crystal & symmetry & method & bulk modulus [GPa] \\
\hline
La4Bi2AsP & P2/m & r²SCAN+rVV10 & 63 \\